| crystal | symmetry | method | electronic band gap at the r2SCAN+SOC level [eV] | measured |
|---|---|---|---|---|
| C6H12CaN4O9S2 | P-1 | r2SCAN + SOC | 4.98 | - |
| monoclinic Ca(OH)At | #12 | r2SCAN + SOC | 2.66 | - |
| LiRaGaF6 | P312 | r2SCAN + SOC | 6.73 | - |
| As2Se2S | C2/m | r2SCAN + SOC | 0.77 | As2Se2S (amorphous): optical gap = 1.94 eV |
| Sn3Se2Cl2 | C2/m | r2SCAN + SOC | 0.70 | - |
| monoclinic RbCaGeBr$_{5}$ | #15 | r2SCAN + SOC | 3.44 | - |
| triclinic CsKSiOS$_{2}$ | #2 | r2SCAN + SOC | 3.96 | - |
| RaBAsO5 | P3121 | r2SCAN + SOC | 4.49 | - |
| K2NaRhF6 | Fm-3m | r2SCAN + SOC | 2.56 | - |
| Li4Y3BiSe8 | R-3m | r2SCAN + SOC | 1.90 | - |
| orthorhombic Ca2Si | Pnma | r2SCAN + SOC | 0.53 | band gap = 0.9 eV (298 K) |
| monoclinic Ba$_{3}$NCl$_{3}$ | #12 | r2SCAN + SOC | 2.01 | - |
| monoclinic C$_{13}$H$_{14}$N$_{2}$O$_{4}$S$_{2}$ | #4 | r2SCAN + SOC | 4.15 | - |
| trigonal KBa$_{2}$RhH$_{8}$ | #164 | r2SCAN + SOC | 2.11 | - |
| monoclinic RbTl$_{2}$BrF$_{2}$ | #11 | r2SCAN + SOC | 3.23 | - |
| PbH4Se | Cmcm | r2SCAN + SOC | 1.87 | - |